{"compound": "Ca4Zn3Ga", "space_group": "R-3m", "method": "DFT (r2SCAN)", "number of 3d electrons per zinc atom in filled states": 10, "EF-referenced center of mass of the occupied Zn 3d partial DOS [eV]": -7.20, "number of 4s electrons per gallium atom in filled states": 1.7, "EF-referenced center of mass of the occupied Ga 4s partial DOS [eV]": -5.75, "number of 4p electrons per gallium atom in filled states": 3.5, "EF-referenced center of mass of the occupied Ga 4p partial DOS [eV]": -1.25}
{"compound": "AcAlMoO6", "space_group": "P312", "method": "DFT (r2SCAN)", "magnitude of e²qQ/h at the O site [MHz]": 1.61, "highest nuclear quadrupole resonance frequency of oxygen [MHz]": 0.464}
{"compound": "GdAl", "space_group": "Cmcm", "method": "DFT (r2SCAN)", "second-order elastic constant C44 [GPa]": 45.4, "second-order elastic constant C55 [GPa]": 31.2, "second-order elastic constant C66 [GPa]": 45.2}
{"compound": "Ni3Cu", "space_group": "P-6m2", "method": "DFT (r2SCAN)", "real part of the dielectric function at 633 nm": -17, "ε″(633 nm)": 25}